Computed values

A (0001) film of Al (about 7 Å thick) was studied in BLYP, where its electronic density of states near the Fermi level (within about 0.2 eV) equals 0.391 states/eV per atom.
Within PBEsol, PdNiGeSi [P21/m] is found to have an electronic density of states near the Fermi level (within about 0.2 eV) of 0.368 states/eV per atom.
BiAlNi₂ [Pmn2₁] was studied in PBE, where its electronic density of states near the Fermi level (within about 0.2 eV) equals 0.544 states/eV per atom.
the orthorhombic NiTiSi (100) surface (9.2 Å thin film) was studied in PBE, where its electronic density of states near the Fermi level (within about 0.2 eV) equals 0.689 states/eV per atom.
TiWC₂ [R3̄m] was studied in PBEsol, where its electronic density of states near the Fermi level (within about 0.2 eV) equals 0.306 states/eV per atom and its mean Fermi velocity ⟨v_F⟩ equals 6.115 10⁵ m/s.
the NiCo₂Ti₃Si₃ (110) surface [Amm2] (6.9 Å thin film) was studied in RPBE, where its electronic density of states near the Fermi level (within about 0.2 eV) equals 0.852 states/eV per atom.
Within optB88-vdW, Cu₃Ni₂ [Immm] (remark: doubtful) is found to have an electronic density of states near the Fermi level (within about 0.2 eV) of 0.702 states/eV per atom.
A thin (0001)-oriented layer of Te (tellurium) (approximately 14 Å thick, with Se on the outermost Te sites) was studied in PBE, where its electronic density of states near the Fermi level (within about 0.2 eV) equals 0.320 states/eV per atom.
Within PW91, ordered Hf₀.₅Ti₀.₅N [P4/mmm] is found to have an electronic density of states near the Fermi level (within about 0.2 eV) of 0.411 states/eV per atom and a mean Fermi velocity ⟨v_F⟩ of 7.296 10⁵ m/s.
The (110) surface of rock-salt HfN [Fm-3m] (8.0 Å film) was studied in PBE (remark: doubtful), where its electronic density of states near the Fermi level (within about 0.2 eV) equals 0.577 states/eV per atom.
A free-standing 2D crystal of TaS₂ (tantalum(IV) sulfide) [R3̄m] (1 ML) was studied in LDA, where its electronic density of states near the Fermi level (within about 0.2 eV) equals 0.505 states/eV per atom.
Within LDA, ordered PtGe₀.₅Si₀.₅ [Pmc2₁] is found to have an electronic density of states near the Fermi level (within about 0.2 eV) of 0.248 states/eV per atom.
Ga₃NAs₂ [P3m1] was studied in PBEsol, where its electronic density of states near the Fermi level (within about 0.2 eV) equals 0.097 states/eV per atom.
Within PBE, PtBaSi₃ [I4mm] is found to have an electronic density of states near the Fermi level (within about 0.2 eV) of 0.331 states/eV per atom.
Within LDA, the Cr₃Ti₃S (010) surface [Cm] (11.4 Å thin film) (remark: doubtful) is found to have an electronic density of states near the Fermi level (within about 0.2 eV) of 1.005 states/eV per atom.
the MnP-type molybdenum monoarsenide (001) surface (9.6 Å thin film) was studied in PW91, where its electronic density of states near the Fermi level (within about 0.2 eV) equals 0.852 states/eV per atom.